According to r²SCAN+rVV10, one Ne atom in amorphous phase of GeSe₂ (static structure, most stable location in one simulation box, center-to-nearest-atom distance in undisturbed glass: 3.64 Å, shortest contact: Ne···Se 3.65 Å) (remark: a learned potential made the glass) has a rigid-host harmonic ω_max of the guest of 50 cm-1 and a guest harm. vib. freq. (2nd highest, glass fixed) of 40 cm-1.